Computed values

At the HISS level, a near-interface Ge dangling bond with three Ge back-bonds at HfO₂/Ge(001) (0.6 Å into the Ge from interface 1, the upper (001) face of Ge against HfO2, total charge 0, reaction: Ge-H → H in one of that atom's back bonds) (remark: one path at one site in one model; the bonds that change differ from those named; the reactants have a lower arrangement; not checked against measurements) shows an energy of the initial state relative to the neutral passivated site alone of 0.19 eV.